## AlN (10-10) bearing one F on every topmost Al atom and one H on every topmost N atom, recoil ejection of AlF from the surface, 14.74 eV of recoil energy imparted along the outward normal to the entire AlF moiety, attached via 3 Al–N bonds with its Al lying 1.56 Å beneath the topmost atom, 0.93 nm² simulation cell, 0 K, single run
r2SCAN molecular dynamics results
force pulling the AlF back (at 6.91 fs): 5.16 eV/Å
force pulling the AlF back (at 14.17 fs): 6.26 eV/Å
force pulling the AlF back (at 22.4 fs): 5.83 eV/Å
force pulling the AlF back (at 32.9 fs): 4.74 eV/Å
force pulling the AlF back (at 46.4 fs): 2.72 eV/Å
force pulling the AlF back (at 62.9 fs): 2.06 eV/Å